Simulation summary

| crystal | case | theory | remark | result |
|---|---|---|---|---|
| Si₀.₅Ge₀.₅(100) surface with OH bound to the Si atom and H to the Ge atom of each dimer, on alternating sides of the row | N atom (in N2, which has no bond to the surface; bonded to N; accepting an H bond from O; one of 2 alike) of reacted N2O (split into N2 (with no bond to the surface) and O (on Si)), adsorbed at a surface density of 0.82 × 10¹⁴ per cm² | HSE06 ΔSCF on r²SCAN+rVV10 geometries | not checked against measurements; one random arrangement of the alloy; other products may be lower; less sure, as electrons probably drifted into a level that the hole pulls down; a charge-transfer final state, so the main line may lie higher | N 1s BE shift (reference: N attached to N in N₂O vapor) -2.59 eV |
| bimolecular gas-phase exchange SiH(CH₂CH₃)(CH₃)₂ + Zn(C₂H₅)₂ → SiH(CH₂CH₃)₂(CH₃) + Zn(C₂H₅)(CH₃) | - | ωB97X-D3(BJ) | - | activation entropy ΔS‡ at 298 K and 1 bar for the singlet pathway from isolated reactants -215.1 J/(mol K); zero-point energy correction to the activation enthalpy from separated reactants (singlet pathway) 4.0 kJ mol⁻¹ |